Formula  System  Functional  Remark  Activation energy of permeability (peak of the lowest-barrier path across the glass, gas-phase reference) [eV]  Percolation barrier for diffusion through the glass, measured from the deepest site [eV]
amorphous HfAl2O5  one Ar atom, at one cell's bottleneck, centred 1.09 Å from the nearest atom of the undisturbed glass, closest contact Ar to O 2.43 Å  r2SCAN on r2SCAN+rVV10 geometries  not checked against measurements; a learned potential made the glass; bonds of the glass change; one of the path's saddles is unconfirmed, so the barrier may be too low  5.85  3.69